* PuCe$_{3}$Na$_{4}$S$_{8}$ (R-3m, rhombohedral): r²SCAN S 3p orbital occupancy per atom 4.8, normalized first moment of the occupied S 3p projected density of states about the VBM -3.19 eV
* La5Zn5Ga2 (C2/m): r²SCAN electric field gradient (EFG) V$_{zz}$ at gallium nuclei 1.85 ×10²¹ V/m², EFG asymmetry parameter η at the Ga site 0.14, abs(C$_{Q}$) for Ga 7.65 MHz, position of the highest-frequency peak in the gallium NQR spectrum 3.84 MHz
* In$_{3}$Pd$_{2}$IrY$_{3}$ (P-62m, hexagonal): r²SCAN heat of formation -0.85 eV per atom
* Sc2Ir12P7 (P-6), 193Ir Mössbauer spectrum: r²SCAN average isomer shift relative to Ir metal -0.77 mm/s
* FeV$_{6}$Ge (Pm-3, cubic): r²SCAN shear modulus 94.8 GPa, Young's modulus 243 GPa, Poisson ratio (ν) 0.28, volumetric mass density 6.98 g/cm^3, inverse volume compressibility 186 GPa, universal anisotropy index A^U 0.13
* Nb$_{2}$CaF$_{12}$ (C2, monoclinic): r²SCAN+rVV10 bulk elastic modulus 18 GPa
* Ni$_{9}$ZrSc$_{2}$ (P6$_{3}$/mmc, hexagonal): r²SCAN mean atomic volume 12.9 Å^3/atom
* RuMn$_{2}$ (Cmcm, orthorhombic): r²SCAN heat of formation -0.13 eV per atom